Within GGA-PBEsol, ordered Cs₀.₂₅Rb₀.₂₅Li₀.₅Br (space group Amm2, orthorhombic) is found to have an ε∞ (isotropic average) of 2.845 and a mean long-wavelength refractive index of 1.687.

Within r²SCAN, CsKNaLiTe2 (space group Pmm2) is found to have an ε∞ (isotropic average) of 4.010 and a mean long-wavelength refractive index of 2.002.

Within GGA-PBEsol, ordered Mg₀.₂₅Hg₀.₂₅Zn₀.₅Te (space group I4̄2m, tetragonal) (remark: doubtful) is found to have an ε∞ (isotropic average) of 9.103, an average lattice thermal conductivity at 300 K of 2.511 W/m·K, a lattice contribution to the thermal conductivity normal to the c axis at 300 K of 2.640 W/m·K, a lattice thermal conductivity in the c direction at 300 K of 2.252 W/m·K, a mean phonon thermal conductivity κph at 300 K, excluding phonon-isotope scattering of 2.541 W/m·K and a mean long-wavelength refractive index of 3.017.

Br1 Fr3 O1 (space group P6₃/mmc, hexagonal) was studied in r2SCAN+D3(BJ)-ATM, where its ε∞ (isotropic average) equals 3.362 and its mean long-wavelength refractive index equals 1.834.